First-principles data

Within rev-vdW-DF2, CaMgP2Se6 in R3 is found to have a density of 3.94 g/cm^3 and an energy above the lowest-energy combination of other phases of 26 meV per atom.

Sm3Ni2B2N3 in I4/mmm was studied in r2SCAN, where its density equals 8.20 g/cm^3, its energy above the lowest-energy combination of other phases equals -5 meV per atom and its DOS at EF equals 0.30 per eV per atom.